FeGeS2 (P-1) / r²SCAN+rVV10 / formation energy -0.30 eV atom⁻¹
LiV8O12 (Cc) / r²SCAN+U / formation energy -2.46 eV atom⁻¹
LiCo2Rh (Pm) / r2SCAN / formation energy -0.05 eV atom⁻¹
Cs2F6GeMn2Sn (C2221) / r²SCANh / formation energy -2.35 eV atom⁻¹
Ta2Ni3Si (P63/mmc) / r2SCAN / formation energy -0.51 eV atom⁻¹
Cr5B4 (P-4m2), no spin / r2SCAN / formation energy -0.34 eV atom⁻¹
Cu3Sb3Y (P4/nmm) / r²SCAN+rVV10 / formation energy -0.27 eV atom⁻¹
AcFe2Ge2 (I4/mmm) / PBEsol / formation energy -0.43 eV atom⁻¹